Simulation summary

According to r2SCAN meta-GGA, an In atom (bonded to 4 O and 1 H; to 4 O without the defect; 1.97 Å from the defect) at interstitial H (charge -1; as H on metal; nearest metals Ga at 1.7 Å, In at 2.0 Å, In at 2.7 Å, Ga at 3.1 Å and Ga at 3.1 Å) in amorphous InGaZnO4 quenched at 270 K/ps (remark: not checked against measurements; a learned potential made the glass; usually not the lowest form at this charge; without the cell's charged background, about 0.2 eV higher per unit of positive charge; with the core hole its sign may differ) has an initial-state In 1s binding-energy shift (relative to its element's mean in the defect-free film) of -0.17 eV and an initial-state In 1s binding-energy shift (relative to the same atom without the defect) of -0.23 eV.